{"formula": "BSi₂P", "sg": "#122", "xc": "GGA-PBEsol", "remark": "doubtful: the gap is so narrow that the bands may be inverted", "electron effective mass m* [mₑ]": 0.29}
{"formula": "BaSbSe₂F", "sg": "#14", "xc": "rVV10", "remark": "doubtful: differences from other cells or methods may come from unequal k-meshes, smearings or other settings", "electron effective mass m* [mₑ]": 0.59}
{"formula": "ordered InP₀.₈Sb₀.₂", "sg": "#44", "xc": "r²SCAN", "remark": "doubtful: the gap is so narrow that the bands may be inverted", "electron effective mass m* [mₑ]": 0.05}
{"formula": "Cs2HfCl4Br2", "sg": "C2/m", "xc": "OFR2", "remark": "doubtful", "electron effective mass m* [mₑ]": 2.26}